1. gas-phase reaction InMe2(SiH3) → InMe2 + SiH3: ωB97M-V//PBE0-D3(BJ) (remark: not checked against measurements) BDE_298 264.9 kJ mol⁻¹, Gibbs free energy of reaction at 298 K and 1 bar 223 kJ mol⁻¹, Gibbs free energy of reaction at 500 K and 1 bar 194 kJ mol⁻¹, Gibbs free energy of reaction at 700 K and 1 bar 164 kJ mol⁻¹
2. the gas-phase reaction La(dmae)3 → La(dmae)2 + dmae, dmae: 2-dimethylaminoethoxo: ωB97M-V//PBE0-D3(BJ) (remark: not checked against measurements; the functionals disagree widely) BDE_298 529.8 kJ mol⁻¹, Gibbs free energy of reaction at 298 K and 1 bar 468 kJ mol⁻¹, Gibbs free energy of reaction at 500 K and 1 bar 422 kJ mol⁻¹, Gibbs free energy of reaction at 700 K and 1 bar 378 kJ mol⁻¹